Computed values

According to HSE06, Cu2Te2O5Cl2 (P-4) (remark: not the ground state; doubtful) has a calculated maximum gap around the Fermi energy of 3.042 eV.
At the r2SCANh level, a neutral Se antisite on the S site (next to 2 Cd and 2 Mg) in CdMgSSe (Cm, monoclinic) (36 atoms per supercell) shows a calculated maximum gap around the Fermi energy of 2.749 eV and a calculated energy gap between occupied and unoccupied states of 2.749 eV.
According to HSE12, a Sr-for-K substitution (18-fold site) in potassium palladium oxide K2PdO2 (Cmc21, orthorhombic) (1 out of 12) has a calculated maximum gap around the Fermi energy of 1.698 eV, a calculated energy gap between occupied and unoccupied states of 1.169 eV, a cell spin magnetic moment of 1 μB and a maximum site-projected spin moment of 0.417 μB.
At the r2SCAN+rVV10+SOC level, a F-for-S substitution (next to 3 Cd and 3 Pb) in lead cadmium tin sulfide Pb2Cd2SnS5 (R-3m, rhombohedral) (1 out of 20) (remark: doubtful: the cells may differ in a second way, such as a distortion that only some of them made, so their differences needn't come from the stated change) shows a calculated maximum gap around the Fermi energy of 0.985 eV.